First-principles data

We ran r²SCAN+rVV10 on TiGeTe6 (C2/m) (at 600 K) and found that its cutoff frequency for 50% of the phonon heat transport is 32 1/cm and its cutoff frequency for 90% of the phonon heat transport is 87 1/cm.
When T′-praseodymium cuprate (at a temperature of 600 K) is calculated with r²SCAN, the κL is 3.7 W/m·K, the κ_lat without phonon-isotope scattering is 3.7 W/m·K, the lattice thermal conductivity at a crystallite size of 100 nm is 3.1 W/m·K, the thermal diffusivity of the lattice is 1.3 mm²/s, the heat capacity at constant volume (Cv) is 2.82 MJ/(m³ K) and the heat-capacity-weighted anharmonic linewidth-to-frequency ratio in percent is 6.1.
When electrons in Ba3Y4O9 (R32) is calculated with r²SCAN with spin–orbit coupling, the thermoelectric power at 900 K and a carrier density of 1e+18 cm⁻³ is -748 uV/K, the thermoelectric power at 900 K and a carrier density of 1e+19 cm⁻³ is -550 uV/K, the thermoelectric power at 900 K and a carrier density of 1e+20 cm⁻³ is -353 uV/K and the thermoelectric power at 900 K and a carrier density of 1e+21 cm⁻³ is -158 uV/K.
When conduction electrons in O6ScTaZr (P42nm) is calculated with HSE06 with spin–orbit coupling, the maximum PF/τ at 300 K is 20 ×10¹⁰ W/(m K² s), the maximum PF/τ at 600 K is 39 ×10¹⁰ W/(m K² s) and the maximum PF/τ at 900 K is 48 ×10¹⁰ W/(m K² s).
We ran r²SCAN+rVV10 on MgInAlSe4 (I-4) (at 300 K) and found that its median heat-carrier MFP is 96 nm, its median velocity of the phonons responsible for heat conduction is 2.0 km s⁻¹ and its median relaxation time τ of the heat carriers is 41 ps.
We ran r²SCAN on kesterite-type Ag2GeS4Zn (remark: signs depend on the cell's orientation) and found that its lattice contribution to the linear electro-optic coefficient r41 is -1.37 pm/V, its lattice contribution to the linear electro-optic coefficient r63 is -1.30 pm/V, its lattice contribution to the linear electro-optic coefficient r51 is 0.27 pm/V and its lattice contribution to the linear electro-optic coefficient r13 is -0.09 pm/V.
When CdHg2S3 (Cmc21) is calculated with r²SCAN and r²SCAN+rVV10, the ion-clamped dielectric constant is 7.96, the ionic part of the relative permittivity is 7.39, the refraction index is 2.82, the birefringence magnitude is 0.011, the reflectance R (hν < Eg) is 0.227 and the electronic part of the polarisability (αel) is 25.4 Å³ per formula unit.
We ran r²SCAN with spin–orbit coupling on Ge2RhY (Immm) (remark: The undoped crystal's own electrons and holes change the coefficient by 10 μV/K or more up to 10²¹ per cm³ at 300 K, up to 10²¹ at 600 K and up to 10²¹ at 900 K, and the second set's often at heavier doping and lower temperature too. Those values, of which some even have their sign reversed, hang on the overlap, and on giving electrons and holes the same relaxation time) and found that its Seebeck coefficient Sc of the undoped material at 300 K is -15 uV/K, its Seebeck coefficient Sc of the undoped material at 600 K is -18 uV/K and its Seebeck coefficient Sc of the undoped material at 900 K is -22 uV/K.
When Ba2MnO6U (Fm-3m) is calculated with r²SCAN+U, the convex hull distance ΔE_hull is 0.0 meV atom⁻¹ and the mass density is 7.22 g cm⁻³.
When vanadyl molybdate (Cm) is calculated with r²SCAN+U and HSE06 (remark: signs depend on the cell's orientation), the piezoelectric constant e31 is -0.64 C/m2, the piezoelectric constant e32 is 0.27 C/m2, the piezoelectric constant e33 is -0.69 C/m2 and the piezoelectric constant e35 is 0.47 C/m2.
When holes in Ba4VN4 (P-1) is calculated with r²SCAN with spin–orbit coupling (remark: The undoped crystal's own electrons and holes change the coefficient by 10 μV/K or more up to 10¹⁹ per cm³ at 300 K, up to 10²⁰ at 600 K and up to 10²⁰ at 900 K, and the second set's often at heavier doping and lower temperature too. Those values, of which some even have their sign reversed, hang on the gap, and on giving electrons and holes the same relaxation time. r2SCAN usually makes a gap too narrow. HSE06 gives these bands a gap of 0.36 eV), the thermoelectric power at 900 K and a carrier density of 1e+18 cm⁻³ is -8 uV/K, the thermoelectric power at 900 K and a carrier density of 1e+19 cm⁻³ is -2 uV/K, the thermoelectric power at 900 K and a carrier density of 1e+20 cm⁻³ is 50 uV/K and the thermoelectric power at 900 K and a carrier density of 1e+21 cm⁻³ is 70 uV/K.
When YSb3O9 (P21/m) (at 300 K) is calculated with r²SCAN, the frequency at 50% cumulative lattice thermal conductivity for 100 nm grains is 94 1/cm and the frequency at 90% cumulative lattice thermal conductivity for 100 nm grains is 216 1/cm.
When Rh2O3(II)-type gallium(III) oxide is calculated with r²SCAN, the highest polar LO phonon frequency is 708 1/cm.
We ran r²SCAN+U on Nb3O6Ti (R-3) (at a temperature of 600 K) and found that its median heat-carrier MFP is 46 nm, its median velocity of the phonons responsible for heat conduction is 3.9 km s⁻¹ and its median relaxation time τ of the heat carriers is 11 ps.
We ran r²SCAN on As3YZn3 (P63/mmc) and found that its atomic volume is 21.3 Å³ per atom.
When Ga2SSe2 (Cc) is calculated with r²SCAN (remark: signs depend on the cell's orientation), the piezoelectric constant e11 is 0.17 C/m2, the piezoelectric constant e12 is 0.12 C/m2, the piezoelectric constant e13 is -0.14 C/m2, the piezoelectric constant e15 is 0.07 C/m2, the piezoelectric constant e24 is 0.11 C/m2 and the piezoelectric constant e26 is 0.00 C/m2.